First-principles data

| Crystal | Case | Method | Remark | A_iso(¹⁷O) [MHz] | Principal ¹⁷O hyperfine coupling constant of smallest magnitude [MHz] | ¹⁷O hyperfine principal value (intermediate in magnitude) [MHz] | Largest-magnitude ¹⁷O A-tensor principal component [MHz] |
|---|---|---|---|---|---|---|---|
| glassy InGaZnO4 | O atom (neighbours Zn at 1.93 Å (which has 4 O), In at 2.07 Å (5 O), In at 2.11 Å (4 O); 3.02 Å from the defect) at an O vacancy (charge +1; the missing O was bonded to 2 In and 2 Zn; nearest metals In at 2.1 Å, Zn at 2.4 Å, In at 2.4 Å, Zn at 2.8 Å and Zn at 3.8 Å) | LAK on r2SCAN geometries | not checked against measurements; a learned potential made the glass; it may ionize in a larger cell; this form is never the stable one in HSE06 | -76.5 | -68.4 | -68.8 | -92.4 |